Within DFT-r2SCAN, LaAu₅Al₂ [Immm] is found to have a volume-specific absorption cross-section σ_abs/V of a small sphere in H₂O (400–700 nm) of 24 μm²/μm³ and a volume-specific absorption cross-section σ_abs/V of a small sphere in H₂O (700–1350 nm) of 3.7 μm²/μm³.

Within DFT-r2SCAN, BaZn₄Sn₁₂ [Im3̄] is found to have a volume-specific absorption cross-section σ_abs/V of a small sphere in H₂O (400–700 nm) of 11 μm²/μm³ and a volume-specific absorption cross-section σ_abs/V of a small sphere in H₂O (700–1350 nm) of 2.9 μm²/μm³.

BaMg₇Zn₅ [Imm2] was studied in DFT-r2SCAN, where its volume-specific absorption cross-section σ_abs/V of a small sphere in H₂O (400–700 nm) equals 9.9 μm²/μm³ and its volume-specific absorption cross-section σ_abs/V of a small sphere in H₂O (700–1350 nm) equals 2.3 μm²/μm³.

Within DFT-r2SCAN, LaRhAl4Si2 [P4/mmm] is found to have a volume-specific absorption cross-section σ_abs/V of a small sphere in H₂O (400–700 nm) of 13 μm²/μm³ and a volume-specific absorption cross-section σ_abs/V of a small sphere in H₂O (700–1350 nm) of 4.7 μm²/μm³.

Within DFT-r2SCAN, La₄Pd₅Pt₂ [P2/m] is found to have a volume-specific absorption cross-section σ_abs/V of a small sphere in H₂O (400–700 nm) of 13 μm²/μm³ and a volume-specific absorption cross-section σ_abs/V of a small sphere in H₂O (700–1350 nm) of 6.5 μm²/μm³.

Within DFT-r2SCAN, Zr₂PtZn₁₆ [R3m] is found to have a volume-specific absorption cross-section σ_abs/V of a small sphere in H₂O (400–700 nm) of 11 μm²/μm³ and a volume-specific absorption cross-section σ_abs/V of a small sphere in H₂O (700–1350 nm) of 5.2 μm²/μm³.

Y6Cu2Au [Immm] was studied in DFT-r2SCAN, where its volume-specific absorption cross-section σ_abs/V of a small sphere in H₂O (400–700 nm) equals 24 μm²/μm³ and its volume-specific absorption cross-section σ_abs/V of a small sphere in H₂O (700–1350 nm) equals 5.2 μm²/μm³.

LaMg₂PtAu [I4mm] was studied in DFT-r2SCAN, where its volume-specific absorption cross-section σ_abs/V of a small sphere in H₂O (400–700 nm) equals 28 μm²/μm³ and its volume-specific absorption cross-section σ_abs/V of a small sphere in H₂O (700–1350 nm) equals 5.2 μm²/μm³.

Ca₂ScRh₄Sb₃ [P4̄m2] was studied in DFT-r2SCAN, where its volume-specific absorption cross-section σ_abs/V of a small sphere in H₂O (400–700 nm) equals 18 μm²/μm³ and its volume-specific absorption cross-section σ_abs/V of a small sphere in H₂O (700–1350 nm) equals 7.4 μm²/μm³.

La₂NiP₂ [P6₃/mmc] was studied in DFT-r2SCAN, where its volume-specific absorption cross-section σ_abs/V of a small sphere in H₂O (400–700 nm) equals 15 μm²/μm³ and its volume-specific absorption cross-section σ_abs/V of a small sphere in H₂O (700–1350 nm) equals 4.9 μm²/μm³.

Within DFT-r2SCAN, Mn₃Al [I4/mmm] is found to have a volume-specific absorption cross-section σ_abs/V of a small sphere in H₂O (400–700 nm) of 14 μm²/μm³ and a volume-specific absorption cross-section σ_abs/V of a small sphere in H₂O (700–1350 nm) of 5.9 μm²/μm³.

MgCu₂Zn [Fm3̄m] was studied in DFT-r2SCAN, where its volume-specific absorption cross-section σ_abs/V of a small sphere in H₂O (400–700 nm) equals 21 μm²/μm³ and its volume-specific absorption cross-section σ_abs/V of a small sphere in H₂O (700–1350 nm) equals 0.75 μm²/μm³.

Within DFT-r2SCAN, Y₆As₃PSe₂ [C2/m] is found to have a volume-specific absorption cross-section σ_abs/V of a small sphere in H₂O (400–700 nm) of 8.5 μm²/μm³ and a volume-specific absorption cross-section σ_abs/V of a small sphere in H₂O (700–1350 nm) of 18 μm²/μm³.

BaPd₃As₂ [C2/m] was studied in DFT-r2SCAN, where its volume-specific absorption cross-section σ_abs/V of a small sphere in H₂O (400–700 nm) equals 25 μm²/μm³ and its volume-specific absorption cross-section σ_abs/V of a small sphere in H₂O (700–1350 nm) equals 6.9 μm²/μm³.

Within DFT-r2SCAN, BaLaCuSi₃ [Fmmm] is found to have a volume-specific absorption cross-section σ_abs/V of a small sphere in H₂O (400–700 nm) of 12 μm²/μm³ and a volume-specific absorption cross-section σ_abs/V of a small sphere in H₂O (700–1350 nm) of 5.4 μm²/μm³.

Within DFT-r2SCAN, La₂RhIn₆Sn₂ [P4/mmm] is found to have a volume-specific absorption cross-section σ_abs/V of a small sphere in H₂O (400–700 nm) of 16 μm²/μm³ and a volume-specific absorption cross-section σ_abs/V of a small sphere in H₂O (700–1350 nm) of 4.0 μm²/μm³.

Within DFT-r2SCAN, YNiP [P63/mmc] is found to have a volume-specific absorption cross-section σ_abs/V of a small sphere in H₂O (400–700 nm) of 21 μm²/μm³ and a volume-specific absorption cross-section σ_abs/V of a small sphere in H₂O (700–1350 nm) of 8.0 μm²/μm³.

Sr₃Hg₂ [P4/mbm] was studied in DFT-r2SCAN, where its volume-specific absorption cross-section σ_abs/V of a small sphere in H₂O (400–700 nm) equals 63 μm²/μm³ and its volume-specific absorption cross-section σ_abs/V of a small sphere in H₂O (700–1350 nm) equals 5.0 μm²/μm³.

Within DFT-r2SCAN, AgGaAl₆ [P4/mmm] is found to have a volume-specific absorption cross-section σ_abs/V of a small sphere in H₂O (400–700 nm) of 3.0 μm²/μm³ and a volume-specific absorption cross-section σ_abs/V of a small sphere in H₂O (700–1350 nm) of 0.77 μm²/μm³.

Within r2SCAN+rVV10, Fr2CuO2 [I4/mmm] is found to have a volume-specific absorption cross-section σ_abs/V of a small sphere in H₂O (400–700 nm) of 6.3 μm²/μm³ and a volume-specific absorption cross-section σ_abs/V of a small sphere in H₂O (700–1350 nm) of 1.5 μm²/μm³.

Pd₈InSb₂ [C2/m] was studied in DFT-r2SCAN, where its volume-specific absorption cross-section σ_abs/V of a small sphere in H₂O (400–700 nm) equals 20 μm²/μm³ and its volume-specific absorption cross-section σ_abs/V of a small sphere in H₂O (700–1350 nm) equals 5.3 μm²/μm³.

Within DFT-r2SCAN, LaAu₄GaAl₈ [I4/mmm] is found to have a volume-specific absorption cross-section σ_abs/V of a small sphere in H₂O (400–700 nm) of 16 μm²/μm³ and a volume-specific absorption cross-section σ_abs/V of a small sphere in H₂O (700–1350 nm) of 7.9 μm²/μm³.

Within DFT-r2SCAN, CaRhAuGa₂ [P4/nmm] is found to have a volume-specific absorption cross-section σ_abs/V of a small sphere in H₂O (400–700 nm) of 24 μm²/μm³ and a volume-specific absorption cross-section σ_abs/V of a small sphere in H₂O (700–1350 nm) of 4.7 μm²/μm³.

Ag4Au2Sn [C2/m] was studied in DFT-r2SCAN, where its volume-specific absorption cross-section σ_abs/V of a small sphere in H₂O (400–700 nm) equals 18 μm²/μm³ and its volume-specific absorption cross-section σ_abs/V of a small sphere in H₂O (700–1350 nm) equals 3.5 μm²/μm³.